Calculated properties

CCSD(T)//ωB97X-D3(BJ) predicts that the gas-phase ion-pair formation e⁻ + BMe2(CH2Ph) → BMe2⁺ + CH2Ph⁻ + e⁻ (remark: not checked against measurements) has a thermochemical threshold energy at 0 K of 9.09 eV.
CCSD(T)//ωB97X-D3(BJ) predicts that the gas-phase ion-pair formation e⁻ + Ge(OEt)2 → Ge(OEt)⁺ + OEt⁻ + e⁻ (remark: not checked against measurements) has a thermochemical threshold energy at 0 K of 8.76 eV.
r²SCAN-D4//ωB97X-D3(BJ) gives the gas-phase dissociative electron attachment e⁻ + LaCl2(OEt) → LaCl(OEt)⁻ + Cl (remark: not checked against measurements) a thermochemical threshold energy at 0 K of 4.58 eV.
CCSD(T)//ωB97X-D3(BJ) gives the gas-phase dissociative electron attachment e⁻ + NbF4(NHMe) → NbF4 + NHMe⁻ (remark: not checked against measurements) a thermochemical threshold energy at 0 K of 2.99 eV.
CCSD(T)//ωB97X-D3(BJ) predicts that the gas-phase dissociative ionization e⁻ + WCp(NO) → WCp + NO⁺ + 2 e⁻ (remark: not checked against measurements; some of this molecule's thresholds have a large triples correction; a ground state's spin is unsure; a structure keeps a stray imaginary mode) has a thermochemical threshold energy at 0 K of 13.02 eV.
r²SCAN-D4//ωB97X-D3(BJ) predicts that the gas-phase DI process e⁻ + LaCl<sub>2</sub>(NiPr<sub>2</sub>) → 2e⁻ + LaCl<sub>2</sub>⁺ + NiPr<sub>2</sub> (remark: not checked against measurements) has a thermochemical threshold energy at 0 K of 9.46 eV.
CCSD(T)//ωB97X-D3(BJ) predicts that the gas-phase dissociative electron attachment e⁻ + CrCpF → CrCp + F⁻ (remark: not checked against measurements) has a thermochemical threshold energy at 0 K of 2.49 eV.
CCSD(T)//ωB97X-D3(BJ) gives the gas-phase dissociative electron attachment e⁻ + SnMe2(CF3) → SnMe2⁻ + CF3 (remark: not checked against measurements) a thermochemical threshold energy at 0 K of 0.95 eV.
CCSD(T)//ωB97X-D3(BJ) gives Mo(allyl)(CO)2 + e⁻ → Mo(CO)2⁻ + C3H5• (gas phase) (remark: not checked against measurements; some of this molecule's thresholds have a large triples correction; a ground state's spin is unsure) a thermochemical threshold energy at 0 K of 1.62 eV.
ωB97M-V//ωB97X-D3(BJ) predicts that the gas-phase dissociative electron attachment e⁻ + LaH(iPr)2 → La(iPr)2 + H⁻ (remark: not checked against measurements) has a thermochemical threshold energy at 0 K of 2.33 eV.
CCSD(T)//ωB97X-D3(BJ) predicts that the gas-phase dissociative electron attachment e⁻ + VCp(OH) → V(OH)⁻ + Cp (remark: not checked against measurements) has a thermochemical threshold energy at 0 K of 4.05 eV.
ωB97M-V//ωB97X-D3(BJ) gives the gas-phase dissociative electron attachment e⁻ + BMe2(CH2Ph) → BMe(CH2Ph)⁻ + CH3 (remark: not checked against measurements) a thermochemical threshold energy at 0 K of 4.19 eV.
r²SCAN-D4//ωB97X-D3(BJ) gives the gas-phase dissociative ionization e⁻ + ZrH(iPr)3 → Zr(iPr)3⁺ (rearranged) + H + 2 e⁻ (remark: not checked against measurements) a thermochemical threshold energy at 0 K of 7.91 eV.
B2GP-PLYP-D3(BJ)//ωB97X-D3(BJ) predicts that the gas-phase ion-pair formation e⁻ + ScH(tBu)2 → Sc(tBu)2⁺ (rearranged) + H⁻ + e⁻ (remark: not checked against measurements) has a thermochemical threshold energy at 0 K of 7.49 eV.
ωB97M-V//ωB97X-D3(BJ) gives the gas-phase ion-pair formation e⁻ + Cu(acac)(PMe3) → Cu(PMe3)⁺ + acac⁻ + e⁻ (acac: acetylacetonato) (remark: not checked against measurements) a thermochemical threshold energy at 0 K of 6.67 eV.
PBE0-D3(BJ)//ωB97X-D3(BJ) predicts that the gas-phase ion-pair formation e⁻ + HfEt(NMe2) → HfEt⁻ + NMe2⁺ (rearranged) + e⁻ (remark: not checked against measurements; the spin-orbit correction may lower a closed shell slightly too much) has a thermochemical threshold energy at 0 K of 9.60 eV.